Computed values

Ba4MnGa2S6F4 [Cmce, no. 64], (001) facet, top layer a half-occupied layer of F, then Ga by r²SCAN => local magnetic moment of the topmost Mn atoms 4.37 Bohr magnetons
LaNiO3 (lanthanum nickel oxide) [Pnma, no. 62], (001) facet, top layer 2 O, then O by r²SCAN => local magnetic moment of the topmost Ni atoms 0.86 Bohr magnetons
Y5Co5Ga [Cmcm], (001) surface, ending in half a plane of Ga over Co by r²SCAN => local magnetic moment of the topmost Co atoms 1.55 Bohr magnetons
Sr2CuFeO3S [P4/nmm, no. 129], (001) facet, top layer a half-occupied layer of Cu, then S by r²SCAN => local magnetic moment of the topmost Fe atoms 3.61 Bohr magnetons